DFT results

rhombohedral Mg4 Se1 Te3 in R3m, -2.4% biaxial (0001) strain at constant perpendicular cell length / r2SCAN / lowest q = 0 optical phonon frequency ν_opt (minus sign if imaginary) 29.18 1/cm / ⟨ε∞⟩ 4.862 / mean long-wavelength refractive index 2.205 / extraordinary minus ordinary refractive index 0.003
orthorhombic Al2 B4 N3 P3 in C222 / r2SCAN / average volume per atom 10.2 Å3/atom
tetragonal Br1 Cd1 F2 K1 in P4/mmm / AFQMC / cohesive energy (E_coh) 3.195 eV/atom
cubic Mg1 Ni1 Ru1 Zr1 in F-43m, constrained to the ZrRuNiIn lattice / optB88-vdW / net magnetization 0.00 Bohr magnetons per atom